First-principles data

We ran r2SCAN+rVV10 on Cd1 Cl2 H2 in C2/m, no. 12 and found that its in-plane conduction-band effective mass is 0.48 m_e, its density-of-states mass of conduction electrons is 0.67 m_e, its effective conduction band density of states (300 K) is 1.4e+19 cm^-3, its E_CB2 − E_CB1 is 2.14 eV, its hole effective mass m_p* is 3.8 m_e and its in-plane hole effective mass is 2.6 m_e.

We ran r2SCAN+rVV10 on C5H5AgClN3O3 in P21212 and found that its in-plane conduction-band effective mass is 3.8 m_e, its density-of-states mass of conduction electrons is 9.0 m_e, its effective conduction band density of states (300 K) is 6.8e+20 cm^-3, its E_CB2 − E_CB1 is 0.00 eV, its hole effective mass m_p* is 22 m_e and its in-plane hole effective mass is 29 m_e.

When Pa1 S4 Sc1 in C2/m, no. 12 is calculated with r2SCAN+rVV10, the in-plane conduction-band effective mass is 2.6 m_e, the density-of-states mass of conduction electrons is 6.7 m_e, the effective conduction band density of states (300 K) is 4.3e+20 cm^-3, the E_CB2 − E_CB1 is 0.06 eV, the hole effective mass m_p* is 0.93 m_e and the in-plane hole effective mass is 0.84 m_e.

We ran r2SCAN+U+rVV10 on CoMnBr4 in C2/m and found that its in-plane conduction-band effective mass is 10 m_e, its density-of-states mass of conduction electrons is 9.2 m_e, its effective conduction band density of states (300 K) is 6.9e+20 cm^-3, its energy of the next same-spin conduction band above the lowest conduction band is 0.42 eV, its hole effective mass m_p* is 2.8 m_e and its in-plane hole effective mass is 1.9 m_e.